Q: What does revTPSS give for Cd_In (next to 2 Ag and 4 Ni) in orthorhombic Ni5AgIn6 [Pmmm, orthorhombic] (16.7% Cd doping)?
A: The average DOS within approximately ±0.4 eV of the Fermi level is 0.541 states/eV per atom.

Q: What does PBE give for Sn_Ga in rhombohedral ordered In0.5Ga0.5Te [R-3m, rhombohedral] (1 in every 7 substituted)?
A: The average DOS within approximately ±0.4 eV of the Fermi level is 0.445 states/eV per atom.

Task: estimate the r²SCAN+D3(BJ) result for orthorhombic Ta2WMoP4 [Amm2, orthorhombic].
Answer: average DOS within approximately ±0.4 eV of the Fermi level 0.326 states/eV per atom

Task: estimate the LDA result for Li substituting for Cu in MoIrCuAl6 [Cm] (1 in 4).
Answer: average DOS within approximately ±0.4 eV of the Fermi level 0.451 states/eV per atom

Q: What does r2SCAN give for tetragonal HfZr2TiN4 [P4/mmm, tetragonal]?
A: The average DOS within approximately ±0.4 eV of the Fermi level is 0.385 states/eV per atom.

Q: What does PBEsol give for Br_Se in hexagonal NbWS2Se2 [P-6m2, hexagonal] (25% Br doping)?
A: The average DOS within approximately ±0.4 eV of the Fermi level is 0.232 states/eV per atom.

Q: What does PBEsol give for tetragonal KNaPbN2 [P-4m2, tetragonal]?
A: The average DOS within approximately ±0.4 eV of the Fermi level is 0.320 states/eV per atom.

Q: What does r²SCAN+SOC give for V_Al^0 in trigonal HfNbAlC [P-3m1, trigonal] (calculated in a cell of 32 atoms)?
A: The average DOS within approximately ±0.4 eV of the Fermi level is 0.416 states/eV per atom.

Q: What does WC give for V_Sb^0 (site 2 of 2) in triclinic Ga4PAsSb2 [P1, triclinic] (calculated in a cell of 32 atoms)?
A: The average DOS within approximately ±0.4 eV of the Fermi level is 0.116 states/eV per atom.

Q: What does PBEsol give for hexagonal Li3Ag [P63/mmc, hexagonal]?
A: The average DOS within approximately ±0.4 eV of the Fermi level is 0.369 states/eV per atom.

Task: estimate the r²SCAN+D3(BJ) result for Pb_Bi in tetragonal K2AgBiSb2 [P-4m2, tetragonal] (1 in every 4 substituted) (remark: doubtful).
Answer: average DOS within approximately ±0.4 eV of the Fermi level 0.213 states/eV per atom

Task: estimate the SCAN result for Pt_Cu in cubic Be4CuZn [F-43m, cubic] (25% Pt doping).
Answer: average DOS within approximately ±0.4 eV of the Fermi level 0.126 states/eV per atom

Q: What does revPBE give for hexagonal LaY2 [P-6m2, hexagonal]?
A: The average DOS within approximately ±0.4 eV of the Fermi level is 1.686 states/eV per atom.

Q: What does PBEsol give for Zn_Al in monoclinic ordered MgAl0.5In0.5 [P2/m, monoclinic] (1 in every 8 substituted)?
A: The average DOS within approximately ±0.4 eV of the Fermi level is 0.394 states/eV per atom.

Q: What does GFN1-xTB (tight binding) give for trigonal MoSi3C4 [P3m1, trigonal] (remark: doubtful: the average over energy may be far from the value at the Fermi level itself, and can even change the other way)?
A: The average DOS within approximately ±0.4 eV of the Fermi level is 0.431 states/eV per atom.

Task: estimate the r²SCAN+rVV10 result for V_Mo^0 in Cr3Si-type Mo3Al (calculated in a cell of 32 atoms).
Answer: average DOS within approximately ±0.4 eV of the Fermi level 0.537 states/eV per atom